| compound | case | method | remark | nearest Cu neighbor distance of the Ga solute [Å] | nearest Ta neighbor distance of the Ga solute [Å] | Bader charge on the Ga solute atom [e] | gallium solute atomic volume from Voronoi analysis [Å^3] |
|---|---|---|---|---|---|---|---|
| Ga impurity at the coincidence-matched Cu(111)/Ta(110) (bcc) heterointerface | energetically preferred site, coverage of one solute per 0.78 nm², surface cells matched 14:10, misorientation 10.2°, Ta in-plane strains 3.1% and -2.7% | r2SCAN | an idealized interface, with no sites tried inside the Ta | 2.49 | 2.74 | -0.04 | 13.2 |